According to transition-state theory on r2SCAN+rVV10, the reaction O-TaCl4* + H2 → O-TaHCl3* + HCl (co-reactant's ligand exchange; following O-H* + TaCl5 → O-TaCl4* + HCl; the grafted Ta is bonded to one O and one OH of the surface) on OH-terminated α-cristobalite SiO2(101) with 4.9 OH nm⁻² as single silanols (simulation box cross-sectional area: 1.63 nm2) (remark: this method missed its lab check on barriers; the products lie above the transition state) has a log10 reaction rate (s⁻¹ per free site, from the gas, 1 Torr, 100 °C) of -13.0, a log10 reaction rate (s⁻¹ per free site, from the gas, 1 Torr, 200 °C) of -9.2, a log10 reaction rate (s⁻¹ per free site, from the gas, 1 Torr, 300 °C) of -6.8 and a log10 reaction rate (s⁻¹ per free site, from the gas, 1 Torr, 400 °C) of -5.1.